First-principles data

amorphous In-Ga-Zn oxide (In:Ga:Zn = 1:3:6), O atom (bonded to 1 In, 1 Ga and 2 Zn; 3.00 Å from the defect) at an O vacancy (charge 0; the missing O was bonded to 1 In, 2 Ga and 1 Zn; nearest metals Ga at 1.6 Å, Ga at 1.7 Å, Zn at 1.8 Å, In at 2.8 Å and Ga at 3.2 Å) | r²SCAN (remark: such values missed their lab check; a learned potential made the glass) | C_Q(¹⁷O): 1.47 MHz | quadrupolar asymmetry: 0.48
ordered Sc0.125Al0.875N (#8), cobalt at an interstitial site (Co(i)), alloy with ordered site occupancies | r2SCAN with HSE06 band edges (remark: a lower state may be missing; such peaks were too low in GaN) | PL peak position for radiative electron capture by the +2 charge state: 2.54 eV
gas-phase reaction TaF5(py) → TaF5 + pyridine, py: pyridine | PBE0-D3(BJ) | reactant Ta-N distance to the leaving group: 2.300 Å | sum of Wiberg-Mayer bond orders to the leaving ligand: 0.37 | relaxed bond force constant k_relaxed for the bond that dissociates: 131 N/m | total Bader charge of the departing ligand in the reactant complex: 0.14 e | electronic dissociation energy to unrelaxed fragments: 183 kJ mol⁻¹
CH2C(N)CHO(a) → CH2C(N)CO(a) + H(a) on the Cu(111) facet | r2SCAN+rVV10//rev-vdW-DF2 (remark: the same calculation in rev-vdW-DF2 missed its lab check) | forward activation barrier from the adsorbed reactant: 1.13 eV
a free-standing (110) film of 5 cation layers cut from cubic (Fm-3m) HfO2, bare, held to its symmetry | HSE06 on r2SCAN+rVV10 geometries (remark: not checked against measurements) | E(parent bulk) − E(monoclinic P21/c bulk): 237.2 meV per cation
the gas-phase dissociative electron attachment e⁻ + WF4(OH) → WF4 + OH⁻ | ωB97M-V//ωB97X-D3(BJ) (remark: not checked against measurements) | thermodynamic threshold energy at 0 K: 2.19 eV
*CH2CHCCH + *O → *CHCHCCH + *OH on Mo(110) | harmonic transition-state theory on rev-vdW-DF2 (remark: this method missed its lab check on barriers) | log10 of the forward rate coefficient in s⁻¹ per surface site at 200 °C, for unit coverages of the reactants: -1.1 | log10 of the forward rate coefficient in s⁻¹ per surface site at 300 °C, for unit coverages of the reactants: 1.3 | log10 of the forward rate coefficient in s⁻¹ per surface site at 400 °C, for unit coverages of the reactants: 3.1 | common logarithm of the rate constant of the back reaction in s⁻¹ per site, at 300 °C and unit coverages: 8.0
sigma-5 (210)[001] symmetric tilt grain boundary in fcc Ir with H impurity, most stable site, solute coverage of 1 atom per 0.83 nm² | r²SCAN | nearest Ir neighbour distance from the H solute: 1.80 Å | net Bader charge of the H solute: -0.04 e | V_Voronoi of the H solute: 10.5 Å3
cleavage of surface-bound SiIN(C(CH3)(NCH3))(CH3) into SiN(C(CH3)(NCH3))(CH3) and I adsorbates on MnP-type RhSi(011) with silicon termination (lattice constants b < a < c) | optB88-vdW//rev-vdW-DF2 (remark: not checked against measurements) | reaction energy with each species adsorbed separately: -0.04 eV
wurtzite GaN with Si replacing Ga at the 180° domain wall on (21-30), stepped IDB* (a kink each 2½ cells), propagating through movement of those kinks, net defect charge +1, one defect in each 87 Å² of wall | PBEsol on r2SCAN+rVV10 geometries (remark: not checked against measurements; uncorrected for its images' field, which can attract the wall) | easier-direction activation barrier for a domain-wall step across the defect: 1.521 eV | energy barrier for the domain wall to step through the defect in the harder direction: 1.522 eV | highest overall energy barrier for domain-wall motion past the defect in the easier direction: 1.521 eV | overall DW propagation barrier across the defect site (harder direction): 1.579 eV
gas-phase dissociation BH2(NEtMe)⁺ → BH(NEtMe)⁺ + H | ωB97M-V//ωB97X-D3(BJ) (remark: not checked against measurements) | ΔE_diss(0 K): 1.63 eV
the gas-phase reaction GeH3(iPr) → GeH2 + C3H8 | PBE0-D3(BJ) (remark: not checked against measurements) | enthalpy change of the reaction at 298 K: 138.4 kJ mol⁻¹ | ΔrS(298 K, 1 bar): 150 J/(mol K)
dissociation step *SiBr3CH3 → *SiBr3 + *CH3 on the (110) facet of W | rev-vdW-DF2 (remark: not checked against measurements) | reaction energy with each species adsorbed separately: -1.71 eV
vanadium-doped 2H-WS2 (P63/mmc) at a doping concentration of 2.3×10²¹ cm⁻³ (12.5% of W sites), non-SOC calculation, bulk layered phase, ordered array of charge-neutral dopants, undoped lattice constants from r2SCAN+rVV10 | TASK on r2SCAN+rVV10 geometries (remark: not checked against measurements) | energy of the VBM above the Fermi level for the undoped host at the same hole concentration, assuming rigid bands: 0.754 eV | electronic density of states at E_F from the undoped band structure, held rigid with the same number of valence band holes: 9.5e+21 per eV per cm³
the aqueous cleavage of the Si-Ge bond of Si(GeH3)2(OH)-GeH3 (a cluster model of SiGe) by water, 3 further explicit waters, in pure water, associative path | LC-ωPBE-D3(BJ)/SMD//B3LYP-D4 (remark: this method missed its lab check) | Gibbs energy change ΔG for forming the prereaction complex from the separated reactants at 25 °C: 9.9 kJ mol⁻¹ | Gibbs free energy at 25 °C of adduct intermediate Int1 referenced to the infinitely separated reactants: 89.8 kJ mol⁻¹ | G_rel of the 2nd TS (H transfer, 25 °C, reference: reactants at infinite separation): 100.5 kJ mol⁻¹ | Gibbs energy ΔG of the 2nd intermediate (addition complex) relative to the infinitely separated reactants at 25 °C: 96.1 kJ mol⁻¹ | G_rel of the 3rd TS (Si–Ge bond scission with H transfer, T = 25 °C, zero at isolated reactants): 100.5 kJ mol⁻¹ | ΔG(INT3) vs. separated reactants (bond broken, new group on the center, 25 °C): 85.0 kJ mol⁻¹
gas-phase reaction MoO2(acac)2 → MoO(acac)2 + O, acac: acetylacetonato | a collision-limit estimate on r2SCAN-D4//PBE0-D3(BJ) (remark: not checked against measurements; a ground state's spin is unsure) | log10(k∞,max/s⁻¹) at 200 °C: -46.8 | log10(k∞,max/s⁻¹) at 300 °C: -35.7 | log10(k∞,max/s⁻¹) at 400 °C: -27.8